We ran PBE0 on In3GaAlAs5 in Cm and found that its calculated direct gap E_g,dir is 1.482 eV.
We ran GGA-PBEsol on TaCo3 in Pmmn and found that its enthalpy of formation is -0.21 eV/atom.
We ran HSE06+D3 on TiP2O6F2 in P-3m1 (-1.5% biaxial strain in the (0001) plane) (remark: without LO-TO splitting) and found that its highest Γ-point phonon frequency is 1215 cm⁻¹.
When Sr2HfZrO6 in Pm is calculated with r²SCAN (remark: doubtful), the directional harmonic mean hole mass ⟨1/m_h*⟩⁻¹ is 3.282 m_0.